Simulation summary

Calculations on orthorhombic rubidium potassium hydride Rb2KH3 [#71] with r2SCAN+rVV10 yield a one-dimensional r.m.s. amplitude of vibration of rubidium atoms at 0 K of 0.058 Å, a one-dimensional r.m.s. amplitude of vibration of potassium atoms at 0 K of 0.070 Å and a one-dimensional r.m.s. amplitude of vibration of hydrogen atoms at 0 K of 0.173 Å. With r2SCAN+rVV10, we obtain for monoclinic Bi2OF4 [#15] a one-dimensional r.m.s. amplitude of vibration of bismuth atoms at 0 K of 0.032 Å, a one-dimensional r.m.s. amplitude of vibration of oxygen atoms at 0 K of 0.054 Å and a one-dimensional r.m.s. amplitude of vibration of fluorine atoms at 0 K of 0.067 Å. With r2SCAN+rVV10, we obtain for tetragonal barium calcium selenide BaCa3Se4 [#123] a one-dimensional r.m.s. amplitude of vibration of barium atoms at 0 K of 0.037 Å, a one-dimensional r.m.s. amplitude of vibration of calcium atoms at 0 K of 0.055 Å and a one-dimensional r.m.s. amplitude of vibration of selenium atoms at 0 K of 0.046 Å. Calculations on dravite tourmaline NaMg3Al6Si6O18(BO3)3(OH)4 with r²SCAN yield a one-dimensional r.m.s. amplitude of vibration of sodium atoms at 0 K of 0.072 Å, a one-dimensional r.m.s. amplitude of vibration of magnesium atoms at 0 K of 0.049 Å, a one-dimensional r.m.s. amplitude of vibration of aluminum atoms at 0 K of 0.043 Å, a one-dimensional r.m.s. amplitude of vibration of hydrogen atoms at 0 K of 0.148 Å, a one-dimensional r.m.s. amplitude of vibration of silicon atoms at 0 K of 0.039 Å and a one-dimensional r.m.s. amplitude of vibration of boron atoms at 0 K of 0.050 Å. Calculations on Heusler GdAg2In with r²SCAN yield a one-dimensional r.m.s. amplitude of vibration of gadolinium atoms at 0 K of 0.038 Å, a one-dimensional r.m.s. amplitude of vibration of silver atoms at 0 K of 0.048 Å and a one-dimensional r.m.s. amplitude of vibration of indium atoms at 0 K of 0.041 Å. Calculations on tetragonal Na5Gd4Si4O16F [#82] with r²SCAN yield a one-dimensional r.m.s. amplitude of vibration of sodium atoms at 0 K of 0.071 Å, a one-dimensional r.m.s. amplitude of vibration of gadolinium atoms at 0 K of 0.031 Å, a one-dimensional r.m.s. amplitude of vibration of silicon atoms at 0 K of 0.041 Å, a one-dimensional r.m.s. amplitude of vibration of oxygen atoms at 0 K of 0.059 Å and a one-dimensional r.m.s. amplitude of vibration of fluorine atoms at 0 K of 0.064 Å. With r²SCAN, we obtain for spinel ZnCo2S4 a one-dimensional r.m.s. amplitude of vibration of zinc atoms at 0 K of 0.043 Å, a one-dimensional r.m.s. amplitude of vibration of cobalt atoms at 0 K of 0.036 Å and a one-dimensional r.m.s. amplitude of vibration of sulfur atoms at 0 K of 0.044 Å. With r²SCAN, we obtain for tetragonal hafnium zirconium palladium antimonide Hf2ZrPd4Sb4 [#121] a one-dimensional r.m.s. amplitude of vibration of hafnium atoms at 0 K of 0.030 Å, a one-dimensional r.m.s. amplitude of vibration of zirconium atoms at 0 K of 0.035 Å, a one-dimensional r.m.s. amplitude of vibration of palladium atoms at 0 K of 0.036 Å and a one-dimensional r.m.s. amplitude of vibration of antimony atoms at 0 K of 0.034 Å. With r2SCAN+rVV10, we obtain for tetragonal silver mercury aluminum telluride AgHg2AlTe4 [#121] a one-dimensional r.m.s. amplitude of vibration of silver atoms at 0 K of 0.054 Å, a one-dimensional r.m.s. amplitude of vibration of mercury atoms at 0 K of 0.048 Å, a one-dimensional r.m.s. amplitude of vibration of aluminum atoms at 0 K of 0.056 Å and a one-dimensional r.m.s. amplitude of vibration of tellurium atoms at 0 K of 0.043 Å. With r2SCAN+rVV10, we obtain for tetragonal zinc gallium telluride ZnGa2Te4 [#121] a one-dimensional r.m.s. amplitude of vibration of zinc atoms at 0 K of 0.050 Å, a one-dimensional r.m.s. amplitude of vibration of gallium atoms at 0 K of 0.046 Å and a one-dimensional r.m.s. amplitude of vibration of tellurium atoms at 0 K of 0.040 Å. With r2SCAN+rVV10, we obtain for tetragonal strontium bismuth oxide Sr7Bi3O2 [#139] a one-dimensional r.m.s. amplitude of vibration of strontium atoms at 0 K of 0.046 Å, a one-dimensional r.m.s. amplitude of vibration of bismuth atoms at 0 K of 0.036 Å and a one-dimensional r.m.s. amplitude of vibration of oxygen atoms at 0 K of 0.065 Å. Calculations on MnPSe3 [R-3] with r2SCAN+rVV10 yield a one-dimensional r.m.s. amplitude of vibration of manganese atoms at 0 K of 0.054 Å, a one-dimensional r.m.s. amplitude of vibration of phosphorus atoms at 0 K of 0.047 Å and a one-dimensional r.m.s. amplitude of vibration of selenium atoms at 0 K of 0.045 Å. Calculations on monoclinic calcium lanthanum hafnium oxide CaLa2HfO6 [#14] with r²SCAN yield a one-dimensional r.m.s. amplitude of vibration of calcium atoms at 0 K of 0.043 Å, a one-dimensional r.m.s. amplitude of vibration of lanthanum atoms at 0 K of 0.035 Å, a one-dimensional r.m.s. amplitude of vibration of hafnium atoms at 0 K of 0.028 Å and a one-dimensional r.m.s. amplitude of vibration of oxygen atoms at 0 K of 0.060 Å. Calculations on Cs2La2PaSe6 [C2/m] with r2SCAN+rVV10 yield a one-dimensional r.m.s. amplitude of vibration of cesium atoms at 0 K of 0.051 Å, a one-dimensional r.m.s. amplitude of vibration of lanthanum atoms at 0 K of 0.039 Å, a one-dimensional r.m.s. amplitude of vibration of protactinium atoms at 0 K of 0.032 Å and a one-dimensional r.m.s. amplitude of vibration of selenium atoms at 0 K of 0.046 Å. Calculations on ZnIrF6 [R-3] with r²SCAN yield a one-dimensional r.m.s. amplitude of vibration of zinc atoms at 0 K of 0.044 Å, a one-dimensional r.m.s. amplitude of vibration of iridium atoms at 0 K of 0.031 Å and a one-dimensional r.m.s. amplitude of vibration of fluorine atoms at 0 K of 0.064 Å. Calculations on rhombohedral ScGa(BO3)2 [#148] with r²SCAN yield a one-dimensional r.m.s. amplitude of vibration of scandium atoms at 0 K of 0.041 Å, a one-dimensional r.m.s. amplitude of vibration of gallium atoms at 0 K of 0.036 Å, a one-dimensional r.m.s. amplitude of vibration of boron atoms at 0 K of 0.050 Å and a one-dimensional r.m.s. amplitude of vibration of oxygen atoms at 0 K of 0.052 Å. With r2SCAN+rVV10, we obtain for PbSnTe2 [R-3m] a one-dimensional r.m.s. amplitude of vibration of lead atoms at 0 K of 0.042 Å, a one-dimensional r.m.s. amplitude of vibration of tin atoms at 0 K of 0.048 Å and a one-dimensional r.m.s. amplitude of vibration of tellurium atoms at 0 K of 0.042 Å. With r2SCAN+rVV10, we obtain for BaLaCuTe2Se [Cmcm] a one-dimensional r.m.s. amplitude of vibration of barium atoms at 0 K of 0.042 Å, a one-dimensional r.m.s. amplitude of vibration of lanthanum atoms at 0 K of 0.037 Å, a one-dimensional r.m.s. amplitude of vibration of copper atoms at 0 K of 0.062 Å, a one-dimensional r.m.s. amplitude of vibration of tellurium atoms at 0 K of 0.040 Å and a one-dimensional r.m.s. amplitude of vibration of selenium atoms at 0 K of 0.044 Å. With r²SCAN, we obtain for SrCu2O4 [I41/a] a one-dimensional r.m.s. amplitude of vibration of strontium atoms at 0 K of 0.039 Å, a one-dimensional r.m.s. amplitude of vibration of copper atoms at 0 K of 0.037 Å and a one-dimensional r.m.s. amplitude of vibration of oxygen atoms at 0 K of 0.055 Å. Calculations on monoclinic calcium manganese oxide Ca3MnO4 [#12] with r2SCAN+U yield a one-dimensional r.m.s. amplitude of vibration of calcium atoms at 0 K of 0.044 Å, a one-dimensional r.m.s. amplitude of vibration of manganese atoms at 0 K of 0.047 Å and a one-dimensional r.m.s. amplitude of vibration of oxygen atoms at 0 K of 0.058 Å. Calculations on Ba3Sc2Bi4 [C2/m] with r2SCAN+rVV10 yield a one-dimensional r.m.s. amplitude of vibration of barium atoms at 0 K of 0.044 Å, a one-dimensional r.m.s. amplitude of vibration of scandium atoms at 0 K of 0.051 Å and a one-dimensional r.m.s. amplitude of vibration of bismuth atoms at 0 K of 0.038 Å. Calculations on calciborite (CaB2O4) [#56] with r²SCAN yield a one-dimensional r.m.s. amplitude of vibration of calcium atoms at 0 K of 0.046 Å, a one-dimensional r.m.s. amplitude of vibration of boron atoms at 0 K of 0.051 Å and a one-dimensional r.m.s. amplitude of vibration of oxygen atoms at 0 K of 0.055 Å. Calculations on In2Ir2O7 [Fd-3m] with r²SCAN yield a one-dimensional r.m.s. amplitude of vibration of indium atoms at 0 K of 0.036 Å, a one-dimensional r.m.s. amplitude of vibration of iridium atoms at 0 K of 0.025 Å and a one-dimensional r.m.s. amplitude of vibration of oxygen atoms at 0 K of 0.057 Å. Calculations on orthorhombic silver tantalum oxide AgTa3O8 [#72] with r²SCAN yield a one-dimensional r.m.s. amplitude of vibration of silver atoms at 0 K of 0.048 Å, a one-dimensional r.m.s. amplitude of vibration of tantalum atoms at 0 K of 0.027 Å and a one-dimensional r.m.s. amplitude of vibration of oxygen atoms at 0 K of 0.055 Å. With r²SCAN, we obtain for L12 Mn3Ge [Pm-3m] a one-dimensional r.m.s. amplitude of vibration of manganese atoms at 0 K of 0.043 Å and a one-dimensional r.m.s. amplitude of vibration of germanium atoms at 0 K of 0.040 Å. With r²SCAN, we obtain for orthorhombic LiSr2NH2 [#62] a one-dimensional r.m.s. amplitude of vibration of lithium atoms at 0 K of 0.090 Å, a one-dimensional r.m.s. amplitude of vibration of strontium atoms at 0 K of 0.043 Å, a one-dimensional r.m.s. amplitude of vibration of nitrogen atoms at 0 K of 0.064 Å and a one-dimensional r.m.s. amplitude of vibration of hydrogen atoms at 0 K of 0.162 Å. Calculations on orthorhombic GaOCl [#59] with r2SCAN+rVV10 yield a one-dimensional r.m.s. amplitude of vibration of gallium atoms at 0 K of 0.039 Å, a one-dimensional r.m.s. amplitude of vibration of oxygen atoms at 0 K of 0.053 Å and a one-dimensional r.m.s. amplitude of vibration of chlorine atoms at 0 K of 0.055 Å. With r²SCAN, we obtain for monoclinic MgZnGe2O6 [#15] a one-dimensional r.m.s. amplitude of vibration of magnesium atoms at 0 K of 0.050 Å, a one-dimensional r.m.s. amplitude of vibration of zinc atoms at 0 K of 0.044 Å, a one-dimensional r.m.s. amplitude of vibration of germanium atoms at 0 K of 0.035 Å and a one-dimensional r.m.s. amplitude of vibration of oxygen atoms at 0 K of 0.054 Å. With r²SCAN, we obtain for tetragonal Fe-Ga compound FeGa3 [#136] a one-dimensional r.m.s. amplitude of vibration of iron atoms at 0 K of 0.036 Å and a one-dimensional r.m.s. amplitude of vibration of gallium atoms at 0 K of 0.043 Å. With r²SCAN, we obtain for AuScS2 [R-3m] a one-dimensional r.m.s. amplitude of vibration of gold atoms at 0 K of 0.044 Å, a one-dimensional r.m.s. amplitude of vibration of scandium atoms at 0 K of 0.049 Å and a one-dimensional r.m.s. amplitude of vibration of sulfur atoms at 0 K of 0.051 Å. With r²SCAN, we obtain for cubic cobalt nickel silicide CoNi3Si8 [#221] a one-dimensional r.m.s. amplitude of vibration of cobalt atoms at 0 K of 0.036 Å, a one-dimensional r.m.s. amplitude of vibration of nickel atoms at 0 K of 0.038 Å and a one-dimensional r.m.s. amplitude of vibration of silicon atoms at 0 K of 0.045 Å. With r²SCAN, we obtain for tetragonal BaWO4 a one-dimensional r.m.s. amplitude of vibration of barium atoms at 0 K of 0.038 Å, a one-dimensional r.m.s. amplitude of vibration of tungsten atoms at 0 K of 0.033 Å and a one-dimensional r.m.s. amplitude of vibration of oxygen atoms at 0 K of 0.064 Å.